{"formula": "Ni2KTe2", "sg": "Fmmm, orthorhombic", "xc": "r²SCAN", "density of states within about 0.4 eV of the Fermi level [states/eV per atom]": 0.983}
{"formula": "MoTiSi2C4", "sg": "P3m1, trigonal", "case": "V(Si)⁰ (site 2 of 2), 32-atom simulation cell", "xc": "r2SCAN+D3(BJ)-ATM", "density of states within about 0.4 eV of the Fermi level [states/eV per atom]": 0.241}
{"formula": "Ga4N2AsSb", "sg": "P-4m2, tetragonal", "case": "Te(Sb), 1-in-4 replacement", "xc": "r2SCAN+SOC", "remark": "doubtful", "density of states within about 0.4 eV of the Fermi level [states/eV per atom]": 0.158}
{"formula": "VCr4Te8", "sg": "P-3m1, trigonal", "case": "Sn(Cr) (8-fold site), 1-in-8 replacement", "xc": "N12", "density of states within about 0.4 eV of the Fermi level [states/eV per atom]": 0.628, "spin polarisation near the Fermi level [%]": 49.72, "net spin moment of the cell [μB]": 22.01, "largest spin moment on one atom [μB]": 2.738}
{"formula": "V3S2", "case": "two-dimensional (2D) nanosheet", "xc": "r2SCAN+rVV10", "density of states within about 0.4 eV of the Fermi level [states/eV per atom]": 0.724}
{"formula": "Ta3ZrC4", "sg": "I4/mmm, tetragonal", "case": "Zr(Ta)⁰ (site 2 of 2), 40-atom simulation cell", "xc": "r2SCAN+D3(BJ)+SOC", "density of states within about 0.4 eV of the Fermi level [states/eV per atom]": 0.276}
{"formula": "Bi3Sr5", "sg": "P63/mcm, hexagonal", "case": "Eu(Sr) (14-fold site), 1-in-20 replacement", "xc": "HISS", "remark": "doubtful: the cells may be in different spin or electronic states, so their differences needn't come from the stated change", "density of states within about 0.4 eV of the Fermi level [states/eV per atom]": 0.050}
{"formula": "WTaS2Se2", "sg": "P3m1, trigonal", "case": "Mo(W), 1-in-4 replacement", "xc": "TPSS", "density of states within about 0.4 eV of the Fermi level [states/eV per atom]": 0.359}
{"formula": "TiZrHf2Te8", "case": "V(Hf)⁰ in a sheet, 36-atom simulation cell", "xc": "PBEsol", "density of states within about 0.4 eV of the Fermi level [states/eV per atom]": 0.426}
{"formula": "GaPtSc", "sg": "P31m, trigonal", "xc": "PBEsol", "density of states within about 0.4 eV of the Fermi level [states/eV per atom]": 0.570}
{"formula": "PdCuZnAl", "sg": "P4mm", "case": "In substituting for Zn, 1 in 8", "xc": "r²SCAN", "density of states within about 0.4 eV of the Fermi level [states/eV per atom]": 0.265}
{"formula": "RuAgO4", "sg": "C2/c", "xc": "r2SCAN+rVV10", "density of states within about 0.4 eV of the Fermi level [states/eV per atom]": 0.493}
{"formula": "gamma′-Co3Ti", "xc": "optB86b-vdW", "density of states within about 0.4 eV of the Fermi level [states/eV per atom]": 1.255, "spin polarisation near the Fermi level [%]": -49.55, "largest spin moment on one atom [μB]": 1.019}
{"formula": "NbRh", "sg": "Pmma", "case": "Au substituting for Rh (site 1 of 2), 1 in 12", "xc": "r²SCAN", "density of states within about 0.4 eV of the Fermi level [states/eV per atom]": 0.819}
{"formula": "Al2AuCa", "sg": "Cmcm, orthorhombic", "xc": "TM", "density of states within about 0.4 eV of the Fermi level [states/eV per atom]": 0.321}
{"formula": "Zn8Ir4Ca", "sg": "I4/mmm, tetragonal", "xc": "OFR2", "density of states within about 0.4 eV of the Fermi level [states/eV per atom]": 0.372}
{"formula": "Y4SnBi2", "sg": "I-42d", "xc": "r²SCAN", "density of states within about 0.4 eV of the Fermi level [states/eV per atom]": 0.864}
{"formula": "TaW3N4", "sg": "Pmm2", "case": "Mo substituting for W (site 2 of 3), 1 in 12", "xc": "r2SCAN+D3(BJ)+SOC", "density of states within about 0.4 eV of the Fermi level [states/eV per atom]": 0.442}
{"formula": "AgSrSi", "sg": "P63/mmc, hexagonal", "case": "Ag(Si)⁰, 24-atom simulation cell", "xc": "r²SCAN", "density of states within about 0.4 eV of the Fermi level [states/eV per atom]": 0.528}
{"formula": "Zr5S8", "sg": "R-3m, rhombohedral", "case": "V(Zr)⁰ (site 2 of 3), 26-atom simulation cell", "xc": "PBEsol", "density of states within about 0.4 eV of the Fermi level [states/eV per atom]": 0.259}
{"formula": "Bi2Sc3Se", "sg": "C2/m, monoclinic", "case": "Pb(Bi) (site 2 of 3), 1-in-12 replacement", "xc": "r2SCAN+SOC", "density of states within about 0.4 eV of the Fermi level [states/eV per atom]": 0.429}
{"formula": "CoFeSi", "sg": "Pnma, orthorhombic", "case": "Ga(Si), with 25% gallium", "xc": "SCAN+rVV10", "density of states within about 0.4 eV of the Fermi level [states/eV per atom]": 0.626, "spin polarisation near the Fermi level [%]": -43.10, "net spin moment of the cell [μB]": 12.7, "largest spin moment on one atom [μB]": 2.629}
{"formula": "RuRhNiAl3", "sg": "P4mm", "case": "Pb substituting for Al (next to 6 Al, 4 Ni and 4 Ru), 16.7% Pb", "xc": "r²SCAN", "density of states within about 0.4 eV of the Fermi level [states/eV per atom]": 0.341}
{"formula": "Nb5Ir4Zn", "sg": "P4/mmm", "case": "neutral Ir vacancy (site 2 of 2), 40-atom cell", "xc": "BEEF-vdW", "density of states within about 0.4 eV of the Fermi level [states/eV per atom]": 0.838}
{"formula": "Mo8CP3", "sg": "P422, tetragonal", "xc": "r2SCAN+rVV10", "density of states within about 0.4 eV of the Fermi level [states/eV per atom]": 0.665, "energy of mixing from Mo2P and Mo2C in the I4/mcm structure [meV/atom]": 45.83}
{"formula": "Zn2Ni3Ba", "sg": "P6/mmm, hexagonal", "case": "V(Zn)⁰, 36-atom simulation cell", "xc": "r2SCAN+rVV10", "density of states within about 0.4 eV of the Fermi level [states/eV per atom]": 0.504}
{"formula": "Al9Mg5", "sg": "R-3m, rhombohedral", "case": "Pb(Al) (site 1 of 3), 1-in-36 replacement", "xc": "PBEsol", "density of states within about 0.4 eV of the Fermi level [states/eV per atom]": 0.416}
{"formula": "TiHf4C5", "sg": "I4/m, tetragonal", "xc": "optPBE-vdW", "density of states within about 0.4 eV of the Fermi level [states/eV per atom]": 0.141}
{"formula": "Ba2LaPd4Sn3", "sg": "C222", "case": "Sr substituting for Ba, 1 in 6", "xc": "HSE06", "density of states within about 0.4 eV of the Fermi level [states/eV per atom]": 0.464}
{"formula": "Al2CuNiPt2Ti2", "sg": "P-4m2, tetragonal", "case": "Ga(Cu), 1-in-4 replacement", "xc": "r²SCAN", "density of states within about 0.4 eV of the Fermi level [states/eV per atom]": 0.545}
{"formula": "CuCo5Ti2", "sg": "I4/mmm, tetragonal", "xc": "r²SCAN", "remark": "doubtful", "density of states within about 0.4 eV of the Fermi level [states/eV per atom]": 0.583, "spin polarisation near the Fermi level [%]": -83.35, "largest spin moment on one atom [μB]": 1.438}
{"formula": "Al3Ag2La", "sg": "P6/mmm, hexagonal", "xc": "TM", "density of states within about 0.4 eV of the Fermi level [states/eV per atom]": 0.322}